r²SCAN molecular dynamics gives one impact of a neutral 25 eV Ar atom on initially bare monoclinic HfO2(-111), after adding 10.7 HF per nm² (normally incident, aim offset 0.1 Å from the highest Hf atom, line passing F (1.5 Å above the top) at 1.08 Å and F (0.9 Å above the top) at 1.79 Å, slab 0 K, depth origin at the host's highest atom, increasing downward, negative above) (remark: the total energy wasn't well conserved; one trajectory, not a mean) a PE gain (t = 1.2 fs) of -0.02 eV, a PE gain (t = 7.1 fs) of 0.10 eV, a PE gain (t = 13 fs) of 1.30 eV, a PE gain (t = 19.1 fs) of 5.40 eV, a PE gain (t = 27.3 fs) of 5.89 eV and a PE gain (t = 34.1 fs) of 11.59 eV.
r²SCAN molecular dynamics predicts that one impact of a neutral 50 eV Ar atom on (0001) surface of α-quartz SiO<sub>2</sub> with 9.7 geminal silanols per nm², after 9.7 OH/nm² have been substituted by F (0° incidence (along the normal), aimed 0.1 Å from the top Si atom, passing an F 1.3 Å above the top at 0.91 Å and an Si at the top at 0.10 Å, slab temperature 0 K, depths from the uppermost host atom, positive into the slab) (remark: one trajectory, not a mean) has a PE gain (t = 25.9 fs) of 15.48 eV, a PE gain (t = 38 fs) of 19.17 eV, a PE gain (t = 66.5 fs) of 31.10 eV, a PE gain (t = 137.9 fs) of 26.81 eV, a PE gain (t = 200.6 fs) of 24.16 eV and a PE gain (t = 264.7 fs) of 20.98 eV.